crystal; symmetry; system; theory; work function Φ [eV]
(101)-oriented YFe6Ga6 surface; Immm; YFe2Ga2-terminated, with Ga beneath; r²SCAN; 3.84
(100)-oriented RhAsO4 surface; I41md; O-terminated, with RhAsO2 beneath; r²SCAN; 6.48
Ca4Fe9O17; C2; (100) surface, ending in FeO over 2 O, FeO and CaO; r²SCAN; 4.55
(001)-oriented CuHg2GaTe4 surface; I-4; CuHg-terminated, with 2 Te beneath; r2SCAN+rVV10; 5.71
(10-11)-oriented CeMg2Ni9 surface; R-3m; Ni-terminated, with Mg beneath; r²SCAN; 3.88
(100)-oriented Co2FeAl surface; P4/mmm; FeAl-terminated, with 2 Co beneath; r²SCAN; 3.83
(001)-oriented LaRhSn2 surface; Cmcm; LaSn2-terminated, with Sn beneath; r²SCAN; 3.80
Mn3Al2B2; Cmmm; (010) surface, ending in half a plane of Mn over Al; r²SCAN; 3.91
(0001)-oriented BaIrAl9 surface; P63/mmc; BaIrAl3-terminated, with 3 Al beneath; r²SCAN; 3.80
B2 TiRh; Pm-3m; (100) surface, ending in Ti over Rh; r²SCAN; 4.10
Zr4AlC3; P63/mmc; (0001) surface, ending in Al over Zr; r²SCAN; 4.32
HfTa2P; Cmcm; (001) surface, ending in Ta over Ta; r²SCAN; 4.11
DyRu2SiC; Cmcm; (001) surface, ending in Ru over C; r²SCAN; 4.58
Ca6Ag3Ge5; Cm; (010) surface, ending in Ca6Ag3Ge5 over Ca6Ag3Ge5; r²SCAN; 3.54
(110)-oriented Ti5Si2P2 surface; Cmce; terminated by a half layer of Ti, with Ti and Si beneath; r²SCAN; 3.48
(001)-oriented WMo3 surface; P4/mmm; Mo-terminated, with W beneath; r²SCAN; 3.79